With LAK on r2SCAN geometries, we obtain for a Ga atom (with a share of the trapped electrons; neighbours O at 1.88, 1.88 and 1.93 Å; nearest metal Ga at 2.68 Å; 1.57 Å from the defect) at an O vacancy (charge 0; the missing O was bonded to 2 Ga and 1 Zn; nearest metals Ga at 1.6 Å, Ga at 1.6 Å, Zn at 2.4 Å, Zn at 3.2 Å and Zn at 3.6 Å) in amorphous indium gallium zinc oxide with an atomic ratio of In:Ga:Zn = 1:1:2 (remark: such values missed their lab check; a learned potential made the glass) a ⁷¹Ga C_Q of -16.4 MHz and an asymmetry η<sub>Q</sub> of the quadrupole coupling tensor of 0.73.

Calculations on the aqueous cleavage of the Si-O bond of Si(CH3)3-OSi(OH)3 (a cluster model of a silylated oxide or low-k film) by H3PO4 (3 more waters included explicitly, 1 mol dm⁻³ etchant, proceeds directly with no adduct) with PBE0-D3(BJ)/SMD//B3LYP-D4 (remark: this method missed its lab check) yield a Gibbs free energy barrier at 25 °C (largest rise from the reactants or any preceding minimum) of 107.2 kJ/mol and a decadic logarithm of the Eyring–Polanyi rate per bond in s⁻¹ at 25 °C with etchant at 1 mol dm⁻³ of -6.0.

Calculations on (cyclopentadienyl)tris(dimethylamido)hafnium adsorbed on a full inhibitor layer of HCOOH (bound by HCOOH + OH* → CHO2* + H2O; 6.7 per nm²) on a-HfO<sub>2</sub> slab with 6.7 surface OH per nm² (A = 1.19 nm² per cell) with transition-state theory on optB88-vdW//r2SCAN+rVV10 (remark: not checked against measurements; one patch of a glass that a learned potential made; with estimated vibrations) yield an Arrhenius activation energy for molecular desorption (250 °C) of 1.14 eV, a lg(k<sub>des</sub>/s⁻¹), molecular desorption, T = 150 °C of 5.5, a lg(k<sub>des</sub>/s⁻¹), molecular desorption, T = 250 °C of 8.1 and a lg(k<sub>des</sub>/s⁻¹), molecular desorption, T = 350 °C of 9.8.

Calculations on (Ga, H) co-doped anatase TiO<sub>2</sub> (1 Ga_Ti + 1 H_i in 8 f.u.) (relaxed to zero stress, lowest-energy configuration sampled, SG P1, axes as in ideal anatase, a ≤ b) with PBEsol on r2SCAN+rVV10 geometries (remark: not checked against measurements) yield a ⟨Z*<sub>aa</sub>⟩ of Ti of 6.44 e, a site-averaged b-axis Born effective charge of titanium of 6.18 e, a mean Born effective charge Z*<sub>cc</sub> of Ti of 5.35 e, a ⟨Z*<sub>aa</sub>⟩ of Ga of 3.95 e, a site-averaged b-axis Born effective charge of gallium of 3.53 e and a mean Born effective charge Z*<sub>cc</sub> of Ga of 3.96 e.